[r²SCAN on HSE06 geometries] diamond cubic Si [Fd-3m], Au on Si's site next to In on Si's site, charge +1, spin 1/2, about Cs symmetry, nucleus: Si with 4 Si at 2.35 to 2.36 Å, 3.73 Å from the atom with the most spin, mean of 2 alike: site spin magnetisation (Voronoi-cell integration) = 0.027 electrons
[PBEsol on HSE06 geometries] 3C-carborundum [F-43m], gold substitutional on silicon (AuSi), 3C polytype, charge 0, spin 3/2, about Td symmetry, nucleus: Si with 4 C at 1.89 Å, 4.36 Å from the atom with the most spin, mean of 6 alike: site spin magnetisation (Voronoi-cell integration) = 0.001 electrons
[r²SCAN on HSE06 geometries] monoclinic HfO2 [P21/c], Sr on Hf's site next to Ta on Hf's site, charge -2, spin 1/2, about C1 symmetry, nucleus: O with 1 Hf at 1.98 Å, 1 Ta at 2.00 Å and 1 Sr at 2.43 Å, 2.0 Å from the atom with the most spin: site spin magnetisation (Voronoi-cell integration) = 0.039 electrons
[DD-PBE0 on HSE06 geometries] zinc-blende GaP [F-43m], Zr on Ga's site, charge -1, spin 1, about Td symmetry, nucleus: P with 3 Ga at 2.33 to 2.34 Å and 1 Zr at 2.51 Å, 2.51 Å from the atom with the most spin, mean of 4 alike (remark: a mean over unlike nuclei or directions): site spin magnetisation (Voronoi-cell integration) = 0.066 electrons
[PBEsol on HSE06 geometries] cubic Y2O3 [Ia-3], Zn on Y's site, charge 0, spin 1/2, on the Y site with 6 O at a mean 2.28 Å, about C1 symmetry, nucleus: Y with 6 O at 2.22 to 2.33 Å, 2.33 Å from the atom with the most spin (remark: a lower, rearranged state exists): site spin magnetisation (Voronoi-cell integration) = -0.007 electrons
[DD-PBE0 on HSE06 geometries] monoclinic zirconium oxide [P21/c], strontium substitutional on zirconium paired with a tantalum substitutional on zirconium (SrZr–TaZr), charge 0, spin 1/2, about C1 symmetry, nucleus: Ta with 7 O at 1.86 to 2.26 Å, part of the defect, 3.92 Å from the atom with the most spin (remark: this charge is never the stable one): site spin magnetisation (Voronoi-cell integration) = 0.000 electrons
[DD-PBE0 on HSE06 geometries] rutile SnO2 [P42/mnm], N on O's site next to N on O's site, charge 0, spin 1, about C2h symmetry, nucleus: Sn with 5 O at 2.04 to 2.08 Å and 1 N at 2.11 Å, 2.11 Å from the atom with the most spin, mean of 4 alike: site spin magnetisation (Voronoi-cell integration) = -0.005 electrons
[PBEsol on HSE06 geometries] HfZrO4 (hafnium zirconate) [Pc], fluorine substitutional on oxygen paired with a fluorine substitutional on oxygen (FO–FO), polar orthorhombic phase, Hf and Zr in alternate (001) planes, charge -1, spin 1/2, on the O site with 1 Hf and 2 Zr at a mean 2.11 Å and the O site with 1 Hf and 2 Zr at a mean 2.11 Å, about C1 symmetry, nucleus: Hf with 7 O at 2.04 to 2.26 Å, 5.79 Å from the atom with the most spin (remark: this charge is never the stable one): site spin magnetisation (Voronoi-cell integration) = 0.008 electrons
[DD-PBE0 on HSE06 geometries] α-quartz silicon(IV) oxide [P3221], arsenic substitutional on silicon paired with a tin substitutional on silicon (AsSi–SnSi), charge 0, spin 1/2, about C1 symmetry, nucleus: Si with 4 O at 1.61 to 1.62 Å, 3.15 Å from the atom with the most spin (remark: this charge is never the stable one): site spin magnetisation (Voronoi-cell integration) = 0.009 electrons
[DD-PBE0 on HSE06 geometries] bixbyite indium sesquioxide [Ia-3], nitrogen substitutional on oxygen paired with a nitrogen substitutional on oxygen (NO–NO), charge +2, spin 1, about C2 symmetry, nucleus: In with 6 O at 2.12 to 2.23 Å, 4.83 Å from the atom with the most spin, mean of 2 alike: site spin magnetisation (Voronoi-cell integration) = 0.001 electrons
[HSE] beta-trisilicon tetranitride [P63/m], carbon substitutional on nitrogen paired with a silicon-on-nitrogen antisite defect (CN–SiN), charge +1, spin 1/2, on the N site with 3 Si at a mean 1.73 Å and the N site with 3 Si at a mean 1.73 Å, about C1 symmetry, nucleus: Si with 3 N at 1.70 to 1.72 Å and 1 Si at 2.21 Å, 2.21 Å from the atom with the most spin (remark: this charge is never the stable one): site spin magnetisation (Voronoi-cell integration) = 0.036 electrons, atomic s spin population ρ_s (PAW sphere) = 0.003 electrons, p contribution to the site's PAW-sphere spin magnetisation = 0.013 electrons, d-projected spin magnetization within the atom's PAW sphere = 0.005 electrons
[HSE] ZrSiO4 [I41/amd], P on Si's site next to P on Si's site, charge +1, spin 1/2, about Cs symmetry, nucleus: P with 4 O at 1.52 to 1.55 Å, part of the defect, 3.7 Å from the atom with the most spin (remark: this charge is never the stable one): site spin magnetisation (Voronoi-cell integration) = 0.008 electrons, p contribution to the site's PAW-sphere spin magnetisation = 0.004 electrons, d-projected spin magnetization within the atom's PAW sphere = 0.003 electrons
[HSE] beta-Ga2O3 [C2/m], Ca on Ga's site next to Cl on O's site, charge +1, spin 1/2, on the O site with 3 Ga at a mean 1.91 Å and the Ga site with 6 O at a mean 2.00 Å, about C1 symmetry, nucleus: Ca with 5 O at 2.11 to 2.36 Å and 1 Cl at 2.55 Å, part of the defect, 2.36 Å from the atom with the most spin: site spin magnetisation (Voronoi-cell integration) = -0.003 electrons, atomic s spin population ρ_s (PAW sphere) = -0.001 electrons, d-projected spin magnetization within the atom's PAW sphere = -0.002 electrons
[PBEsol on HSE06 geometries] GaAs (gallium monoarsenide), boron substitutional on gallium paired with an oxygen substitutional on arsenic (BGa–OAs), charge 0, spin 1/2, about C3v symmetry, nucleus: Ga with 4 As at 2.45 to 2.47 Å, 3.61 Å from the atom with the most spin, mean of 3 alike (remark: this charge is never the stable one): site spin magnetisation (Voronoi-cell integration) = 0.035 electrons
[PBEsol on HSE06 geometries] hexagonal lanthanum(III) oxide, scandium substitutional on lanthanum (ScLa), charge -1, spin 1/2, about Cs symmetry, nucleus: Sc with 4 O at 2.00 to 2.02 Å, part of the defect, 3.52 Å from the atom with the most spin (remark: the cell is far too small for this state): site spin magnetisation (Voronoi-cell integration) = 0.015 electrons
[PBEsol on HSE06 geometries] zinc-blende InP [F-43m], Se on P's site next to a vacancy of In, charge -1, spin 1/2, about Cs symmetry, nucleus: P with 3 In at 2.51 to 2.53 Å, 4.02 Å from the atom with the most spin, mean of 2 alike: site spin magnetisation (Voronoi-cell integration) = 0.039 electrons